Simulation summary

InNi₂Sc₂, (100) thin film, around 7 Å in thickness, indices relative to the ordered structure's axes, outermost Ni exchanged for Fe
functional: r2SCAN
work function: 3.40 eV